{"compound": "Au₃TaSe₄", "space_group": "P4̄3m, #215", "method": "DFT-LDA", "formation energy [eV/atom]": -0.27}
{"compound": "B2Al2NAs2P", "space_group": "P1", "method": "MS1", "formation energy [eV/atom]": -0.35}
{"compound": "Sc₂Pd₂LiAu", "space_group": "Amm2, #38", "method": "r²SCAN+SOC", "formation energy [eV/atom]": -0.75}
{"compound": "V₂FeNi₉", "space_group": "Immm, #71", "method": "MACE-MPA-0 (machine-learned potential)", "formation energy [eV/atom]": -0.18}
{"compound": "MgCdZn₂O₄", "space_group": "R3m, #160", "method": "GGA-PBEsol", "formation energy [eV/atom]": -1.61}
{"compound": "NbCo₂Zn", "space_group": "Fm3̄m, #225", "method": "PET-OMat-S (machine-learned potential)", "formation energy [eV/atom]": -0.17}
{"compound": "Ti2PtNiGe2", "space_group": "R3m", "method": "RPA@r²SCAN", "formation energy [eV/atom]": -0.75}
{"compound": "CoBiTe", "space_group": "Pmn2₁, #31", "method": "HSE06 hybrid DFT", "formation energy [eV/atom]": -0.07}
{"compound": "Ta2WVC4", "space_group": "Amm2", "method": "r2SCAN meta-GGA", "formation energy [eV/atom]": -0.23}
{"compound": "silver(II) sulfate", "space_group": "I4̄, #82", "method": "GGA-PBEsol", "formation energy [eV/atom]": -0.95}
{"compound": "Sc₂InS", "space_group": "R3̄m, #166", "method": "r²SCAN+rVV10", "formation energy [eV/atom]": -1.39}
{"compound": "CsCu₄P₃", "space_group": "R3̄m, #166", "method": "r2SCAN meta-GGA", "formation energy [eV/atom]": -0.15}
{"compound": "Ba2ScAsS5O", "space_group": "I4mm", "method": "SCAN", "remark": "doubtful: it includes the strain energy of another functional's geometry", "formation energy [eV/atom]": -1.63}
{"compound": "In₄AlAsP₄", "space_group": "R3m, #160", "method": "r2SCAN meta-GGA", "formation energy [eV/atom]": -0.42}
{"compound": "Ti2Al", "space_group": "P-62m", "method": "HSE06 hybrid DFT", "formation energy [eV/atom]": -0.29}
{"compound": "YClBr₂", "space_group": "C2/m, #12", "method": "PET-MAD-S 1.6+D3(BJ) (machine-learned potential)", "formation energy [eV/atom]": -2.47}
{"compound": "La₃LuS₄TeSe", "space_group": "P1, #1", "method": "r2SCAN meta-GGA", "formation energy [eV/atom]": -2.28}
{"compound": "Sr₂IrPtIn₄", "space_group": "Amm2, #38", "method": "PET-OMat-S (machine-learned potential)", "formation energy [eV/atom]": -0.55}
{"compound": "ordered Sn₀.₅Ge₀.₂Si₀.₃", "space_group": "Imm2, #44", "method": "PET-MAD-S 1.6 (machine-learned potential)", "formation energy [eV/atom]": 0.12}
{"compound": "BaSrPd₄Sn₄", "space_group": "P1̄, #2", "method": "HSE06 hybrid DFT", "formation energy [eV/atom]": -0.83}
{"compound": "Ga4P3Sb", "space_group": "Amm2", "method": "optB86b-vdW", "remark": "doubtful: it includes the strain energy of another functional's geometry", "formation energy [eV/atom]": -0.27}
{"compound": "Cd3MgSe4", "space_group": "R3m", "method": "r2SCAN meta-GGA", "formation energy [eV/atom]": -0.94}
{"compound": "Ba₂Ag₃Ga", "space_group": "Pmm2, #25", "method": "MACE-MPA-0 (machine-learned potential)", "formation energy [eV/atom]": -0.31}
{"compound": "SnHfO₃", "space_group": "R3m, #160", "system": "starting from the R3m structure", "method": "MS0", "formation energy [eV/atom]": -2.66}
{"compound": "ordered In₀.₂₅Al₀.₇₅Sb", "space_group": "I4̄2m, #121", "method": "GGA-PBEsol", "formation energy [eV/atom]": -0.11}
{"compound": "Nb3Ru4Ir", "space_group": "I4/mmm", "method": "SevenNet-0 (machine-learned potential)", "formation energy [eV/atom]": -0.21}
{"compound": "Cd₂MnS₃", "space_group": "P6₃mc, #186", "method": "GGA-PBEsol", "remark": "not the ground state", "formation energy [eV/atom]": -0.56}
{"compound": "MgNbRuIr", "space_group": "F4̄3m, #216", "method": "GGA-PBEsol", "formation energy [eV/atom]": -0.42}
{"compound": "indium niobate", "space_group": "C2/m, #12", "method": "GGA-PBEsol", "formation energy [eV/atom]": -2.27}
{"compound": "Lu2NSeF", "space_group": "C2/m", "method": "r2SCAN meta-GGA", "formation energy [eV/atom]": -2.61}
{"compound": "potassium hexafluoroosmate(V)", "space_group": "R3̄m, #166", "method": "vdW-DF-C09", "formation energy [eV/atom]": -2.34}
{"compound": "Y₂MnFe₃Al₄C₂", "space_group": "Fmmm, #69", "method": "r2SCAN meta-GGA", "formation energy [eV/atom]": -0.22}